## calcium ruthenium trioxide in R-3c, (11-20) face, 5.5 Å film
HSE12 results
remark: doubtful: the run may have ended in a false, metastable or unconverged electronic or spin state
largest spin moment on one atom: 0.051 μB